First-principles data

compound, space group, functional, result
CeCu₂P₂, P3̄m1, DFT (r2SCAN), DOS effective mass md* of the conduction band 5.4 m_e; Nc at 300 K 3.2e+20 per cm³; energy separation between the two lowest conduction bands 0.15 eV; valence-band hole effective mass 1.2 m_e; hole DOS mass mdh 3.3 m_e; effective valence band density of states (300 K) 1.5e+20 per cm³
beta1-NiZn, P4/mmm, DFT (r2SCAN), reflectivity (450 nm) 43 %; reflectivity (550 nm) 58 %; reflectivity (633 nm) 60 %; reflectivity (650 nm) 61 %
C₆H₁₆Cl₂N₁₂O, Cmc2₁, r²SCAN+rVV10, Bader volume averaged over C sites 4.3 Å3; Bader volume averaged over H sites 2.7 Å3; Bader volume averaged over O sites 20.5 Å3; Bader volume averaged over N sites 15.3 Å3; Bader volume averaged over Cl sites 33.5 Å3
CaRuRhAs₂, I4̄m2, DFT (r2SCAN), density of states at the Fermi level 0.38 per eV per atom
BaPd₃AsP, Cmcm, DFT (r2SCAN), ε1 at 633 nm 4.2; imaginary dielectric function ε2(633 nm) 13
RbAu₂Tl₂, C2/m, DFT (r2SCAN), Bader volume averaged over Rb sites 28.0 Å3; Bader volume averaged over Au sites 28.5 Å3; Bader volume averaged over Tl sites 32.1 Å3
Ir, P6₃/mmc, DFT (r2SCAN), "ε″ (interband, 0.5 eV) 94; ε″ (interband, 0.75 eV) 56; ε″ (interband, 1 eV) 47; ε″ (interband, 1.25 eV) 55; ε″ (interband, 1.5 eV) 59; ε″ (interband, 2 eV) 37"
TaCoNiGa, F4̄3m, DFT (r2SCAN), unscreened free-carrier plasma energy ħω_p 1.62 eV; lowest plasmon excitation energy 16.79 eV; total solar absorptance of an opaque surface 48 %; T_lum (film thickness 10 nm) 29 %; mean interband ε″ (800–2500 nm) 40